crystal & space group & system & functional & remark & result \\
\hline
bilayer Ruddlesden-Popper Mo₂O₇Sr₃ & - & +1% biaxial strain in the (001) plane & RPBE & doubtful & E_strain 2.011 meV per atom \\
Ba₂LaO₆Sb & R-3, #148 & +0.75% shear strain between [1-100] and [11-20] & DFT (PBEsol) & - & E_strain 0.095 meV per atom; shearing stress 0.293 GPa \\
Ge₄HfO₁₆Si₂Zr & C2/m, #12 & -2.25% biaxial strain in the (001) plane & DFT (PBEsol) & - & E_strain 11.84 meV per atom; average in-plane stress (σxx + σyy)/2 (tensile > 0) -8.383 GPa \\
Y2GeMoS8 & I-4m2 & -1% biaxial strain in the (001) plane & DFT (PBEsol) & - & E_strain 1.550 meV per atom; average in-plane stress (σxx + σyy)/2 (tensile > 0) -1.010 GPa \\